DFT-PBE gives NbWGe2Si2 (Cm) (remark: doubtful: it includes the strain energy of another functional's geometry) a ΔH_f of -0.23 eV atom⁻¹.
PBE+D3(BJ) gives ordered InP0.6Sb0.4 (R3m) (remark: doubtful: it includes the strain energy of another functional's geometry) a ΔH_f of -0.08 eV atom⁻¹.
MACE-MPA-0+D3(BJ) (machine-learned potential) predicts that BTaO4 (I41/amd) has a ΔH_f of -2.90 eV atom⁻¹.
rev-vdW-DF2 predicts that a 2D slab of GeSb2SeTe3 (R3m) (number of layers: 1) has a ΔH_f of -0.07 eV atom⁻¹.
DFT-PBEsol gives Na2SnO3 (C2/c) a ΔH_f of -1.78 eV atom⁻¹. When Na2SnO3 (phase not stated) is measured, the formation enthalpy is -276 kcal/mol (298 K).
PW91 predicts that HfO2 (Pca21) (remark: doubtful: it includes the strain energy of another functional's geometry) has a ΔH_f of -3.50 eV atom⁻¹. Experiment gives HfO2 (phase not stated) a formation enthalpy of -1140 kJ/mol.
PBE+D3(BJ) gives ordered In0.5Ga0.5S (P63mc) a ΔH_f of -0.64 eV atom⁻¹.
DFT-PBE gives Nb2WMo2 (I4/mmm) a ΔH_f of -0.09 eV atom⁻¹.
DFT-PBEsol predicts that eta-AuSn4 (Ccce) (remark: doubtful: it includes the strain energy of another functional's geometry) has a ΔH_f of -0.12 eV atom⁻¹. As measured, AuSn4 (η, Aea2) has a formation enthalpy of -38.7 kJ/mol, or -0.0802 eV/atom (273 K).
DFT (LDA) predicts that Rb2PdC2 (P-3m1) (remark: doubtful: it includes the strain energy of another functional's geometry) has a ΔH_f of 0.08 eV atom⁻¹.
DFT-PBE predicts that Mg3ZnSi4N8 (R-3m) has a ΔH_f of -0.75 eV atom⁻¹.
RPBE+D3 gives rutile SnO2 (P42/mnm) a ΔH_f of -1.63 eV atom⁻¹. Experiment gives SnO2 (P42/mnm) a formation enthalpy of -580.7 kJ/mol (tetragonal, 298 K).